First-principles data

Within HSE06, the (V_Ga + Sn_Ga) complex in wurtzite GaN (P63mc) (charge -1, spin 1/2, about C1 symmetry, nucleus: Ga with 4 N at 1.92 to 1.96 Å, 1.92 Å from the atom with the most spin, the lower in isotropic coupling's size of 2 such) is found to have a quadrupole coupling eQVzz/h of ⁶⁹Ga of 13.7 MHz, a field-gradient asymmetry η of 0.37, a net spin on the atom (in its Voronoi cell) of -0.005 electrons, a net s spin on the atom (in its PAW sphere) of -0.006 electrons, a net p spin on the atom (in its PAW sphere) of -0.011 electrons and a net d spin on the atom (in its PAW sphere) of 0.009 electrons.
P_O in beta-Ga2O3 (charge 0, spin 1/2, on the O site with 3 Ga at a mean 1.91 Å, about Cs symmetry, nucleus: Ga with 6 O at 1.94 to 2.08 Å, 4.51 Å from the atom with the most spin, mean of 2 alike) was studied in r²SCAN on HSE06 geometries (remark: this charge is never the stable one), where its quadrupole coupling eQVzz/h of ⁶⁹Ga equals 10.9 MHz and its net spin on the atom (in its Voronoi cell) equals 0.003 electrons.
Rh_Ga in indium gallium zinc oxide InGaZnO4 (P2/m) (Ga and Zn ordered in rows, charge +1, spin 1/2, about Cs symmetry, nucleus: Ga with 5 O at 1.85 to 2.19 Å, 3.4 Å from the atom with the most spin, mean of 2 alike) was studied in PBEsol on HSE06 geometries, where its quadrupole coupling eQVzz/h of ⁶⁹Ga equals -11.9 MHz and its net spin on the atom (in its Voronoi cell) equals 0.012 electrons.